Task: estimate the HSE06 result for a substitutional Sr dopant in alpha-germanium.
Answer: nearest-neighbour distance dNN of Sr (neighbour: Ge), charge 0 2.81 Å, Sr off-site displacement, q = 0 1.36 Å, nearest-neighbour distance dNN of Sr (neighbour: Ge), charge -1 2.82 Å, Sr off-site displacement, q = -1 1.32 Å, nearest-neighbour distance dNN of Sr (neighbour: Ge), charge -2 2.86 Å and Sr off-site displacement, q = -2 1.27 Å